[DFT (r2SCAN)] a-InGaZnO₄ (cooling rate 270 K/ps), Zn atom (bonded to 3 O; 2.30 Å from the defect) at interstitial H (charge +1; as a hydroxyl; nearest metals Zn at 2.3 Å, Zn at 2.4 Å, Ga at 2.5 Å, Ga at 2.8 Å and In at 3.2 Å) (remark: such values missed their lab check; a learned potential made the glass): quadrupole coupling C_Q of ⁶⁷Zn = 54.4 MHz, field-gradient asymmetry η = 0.40